Calculated properties

Ni₆GaAl₅ intermetallic (space group Cmmm), (010) surface, t_film = 12.2 Å by HSE06 hybrid DFT → density of states within about 0.2 eV of the Fermi energy 0.315 states/eV per atom
MoSTe (space group P3m1) by HSE06 hybrid DFT → calculated E_LUMO − E_HOMO 0.111 eV
Ir4Rh (space group R-3m), (10-11) surface, 4.7 Å film by vdW-DF-C09 (remark: doubtful: it includes the strain energy of another functional's geometry) → surface energy per unit area 3.80 J/m2
manganese selenide (space group I4̄m2), Cu_Mn, 1 of 16 replaced by mBEEF → total magnetic moment per cell 4 Bohr magnetons, largest atomic spin magnetic moment 4.392 Bohr magnetons
MoK₂O₃S (space group P1̄) by HSE06 hybrid DFT → cell length a 6.213 Å, length of lattice vector b 7.216 Å, c-axis lattice parameter 7.765 Å
zirconium palladium arsenide ZrPd₅As (space group P4/mmm), Ti_Zr, 1 of 4 replaced by r2SCAN meta-GGA → cell length a 4.014 Å, c-axis lattice parameter 7.026 Å, average nearest-neighbor distance at the 12-coordinate dopant site 2.791 Å, volume change per atom -1.117 %
chalcopyrite CuBSe₂, Ga_Cu, 1 of 8 replaced by HSE06 hybrid DFT (remark: doubtful: it includes the strain energy of another functional's geometry) → substitution energy 2.76 eV
CrFeRh₁₄ intermetallic (space group P4/mmm), Pt_Rh (site 2 of 5), 1 of 28 replaced by r2SCAN meta-GGA (remark: doubtful) → substitution energy -0.19 eV